First-principles data

r²SCAN predicts that Cs2I3Br (Cm) (remark: doubtful) has a hole mass (harmonic mean over directions) of 0.818 m_e. r2SCAN+rVV10 gives CoTeI (P2_1/m) a hole mass (harmonic mean over directions) of 1.242 m_e. mBJ predicts that AgAuN2O6 (P2) (remark: doubtful) has a hole mass (harmonic mean over directions) of 3.797 m_e. r²SCAN predicts that Li2CdSiS4 (I-4) has a hole mass (harmonic mean over directions) of 1.364 m_e. r²SCAN predicts that CdAt2 (Fdd2) has a hole mass (harmonic mean over directions) of 0.547 m_e. LDA predicts that SnPt2Se6 (P-31m) has a hole mass (harmonic mean over directions) of 0.717 m_e. LAK predicts that SrB2C2 (I4/mcm) has a hole mass (harmonic mean over directions) of 0.508 m_e. r2SCAN+D3(BJ)-ATM predicts that CsClF2 (Pnnm) (remark: doubtful: it relaxed to a cell whose proportions differ from the given one's by over 8%) has a hole mass (harmonic mean over directions) of 4.206 m_e. rev-vdW-DF2 predicts that Bi6Se4S2Te3 (Cm) has a hole mass (harmonic mean over directions) of 0.371 m_e and an energy of mixing from Bi2Se2Te and Bi2S2Te in the R3m structure of 3.882 meV/atom. PBEsol+D3+SOC predicts that In2Ga2S3Se (Cm) has a hole mass (harmonic mean over directions) of 0.294 m_e. WC predicts that K2SBr5Cl (I4mm) (remark: doubtful) has a hole mass (harmonic mean over directions) of 0.916 m_e. rVV10 gives CrGe2F6 (P-1) (remark: doubtful) a hole mass (harmonic mean over directions) of 5.308 m_e. vdW-DF predicts that a sheet of PbO (Pnma) (1 layer) (remark: doubtful) has a hole mass (harmonic mean over directions) of 0.525 m_e. r²SCAN predicts that Sn4SeSTe2 (Pm) has a hole mass (harmonic mean over directions) of 0.370 m_e, a shear modulus (Hill average) of 14.09 GPa, a Young's modulus (Hill average) of 34.63 GPa, an energy of mixing from Sn2STe and Sn2SeTe in the Pmc21 structure of 0.563 meV/atom, a Poisson's ratio (Hill average) of 0.229 and a longitudinal speed of sound in a polycrystal of 2.655 km/s. rev-vdW-DF2 gives a 2D sheet of In2Ga4Te3Se3 (Cm) (2 layers) a hole mass (harmonic mean over directions) of 0.876 m_e. HSE06 gives BaPbSrCaTe4 (P2/m) a hole mass (harmonic mean over directions) of 0.625 m_e and an energy of mixing from Ba2SrCaTe4 and Pb2SrCaTe4 in the P2/m structure of 20.15 meV/atom. rev-vdW-DF2 predicts that a 2D sheet of CdCl2 (R-3m) (3 layers) (remark: doubtful) has a hole mass (harmonic mean over directions) of 4.486 m_e. r²SCAN predicts that In4AsPSb2 (I-4) (remark: doubtful: the gap is so narrow that the bands may be inverted) has a hole mass (harmonic mean over directions) of 0.045 m_e. r2SCAN+rVV10 gives AgNi2GaF8 (Cmmm) (remark: doubtful) a hole mass (harmonic mean over directions) of 3.043 m_e. mBJ predicts that Zr2SiGeO8 (I-4m2) has a hole mass (harmonic mean over directions) of 3.422 m_e. r²SCAN gives Pb4O2SBr2 (C2/m) a hole mass (harmonic mean over directions) of 1.411 m_e. HISS gives BaIrSbO6 (P312) a hole mass (harmonic mean over directions) of 2.459 m_e and a largest spin moment on one atom of 1.107 μB. LDA predicts that SrCa3Se4 (Imma) has a hole mass (harmonic mean over directions) of 0.378 m_e. LDA predicts that In2Al5GaTe2Se2S4 (Cm) (remark: doubtful: the gap is so narrow that the bands may be inverted) has a hole mass (harmonic mean over directions) of 0.322 m_e.